Calculated properties

4H-SiC (space group P63mc), -1.2% biaxial strain in the (0001) plane by WC -> E(ε) − E(0) 6.400 meV per atom, average in-plane stress (tensile positive) -7.563 GPa
ZrWO5 (space group Pm), biaxially strained by -4.5% in the (100) plane, cell otherwise fixed by DFT-PBEsol (remark: doubtful) -> E(ε) − E(0) 51.97 meV per atom
Bi2S3 (space group R-3m), (0001)-plane biaxial strain: -1.5% by PET-MAD-S 1.6+D3(BJ) (machine-learned potential) -> E(ε) − E(0) 3.408 meV per atom, average in-plane stress (tensile positive) -1.392 GPa
Ba2TiSnO6 (space group P4/mmm), (001)-plane biaxial strain: +1.5% by PET-OMat-S (machine-learned potential) -> E(ε) − E(0) 5.342 meV per atom, average in-plane stress (tensile positive) 3.998 GPa
Ag5InAsO6 (space group P312), (0001)-plane biaxial strain: +0.5% by SevenNet-0 (machine-learned potential) -> E(ε) − E(0) 0.401 meV per atom, average in-plane stress (tensile positive) 0.900 GPa
CdPTe3 (space group C2/m), -0.75% axial strain in the [100] direction by PET-OMAD-S+D3(BJ) (machine-learned potential) -> E(ε) − E(0) 0.282 meV per atom, σ_uniaxial (tensile > 0) -0.437 GPa
Bi2Te2Se, sheet, +1% biaxial strain in its plane by DFT-PBEsol -> E(ε) − E(0) 1.436 meV per atom, average in-plane stress (tensile positive) 0.748 N/m
Co2PdNi4 (space group R-3m), biaxially strained by +2.4% in the (0001) plane, cell otherwise fixed by PET-OMat-S (machine-learned potential) -> E(ε) − E(0) 17.66 meV per atom, average in-plane stress (tensile positive) 9.634 GPa
Zn6S2Se3Te (space group Cm), -2.4% uniaxial strain along [010] by DFT-PBEsol -> E(ε) − E(0) 3.478 meV per atom, σ_uniaxial (tensile > 0) -2.055 GPa
GeSiC2 (space group P3m1), (11-20)-plane biaxial strain: +3.6% by GFN1-xTB (tight binding) -> E(ε) − E(0) 37.55 meV per atom, average in-plane stress (tensile positive) 13.43 GPa
monoclinic LiYO2 (space group P21/c), -3.6% uniaxial strain along [010] by PET-OMAD-S (machine-learned potential) -> E(ε) − E(0) 6.670 meV per atom, σ_uniaxial (tensile > 0) -4.556 GPa
Sr2Pb2ZrSnTi2O12 (space group I4mm), -2% biaxial strain in the (110) plane by CHGNet 0.3.0 (machine-learned potential) -> E(ε) − E(0) 7.671 meV per atom, average in-plane stress (tensile positive) -4.831 GPa